Calculated properties

At the DD-PBE0 on HSE06 geometries level, a vanadium substitutional on Si in quartz (silica) (space group P3_221, No. 154) (q = 0, S = 1/2, approximately C2 symmetry) shows a summed spin population Σρ(O) of 0.06 electrons, a summed spin population Σρ(Si) of 0.01 electrons and a summed spin population Σρ(V) of 0.93 electrons.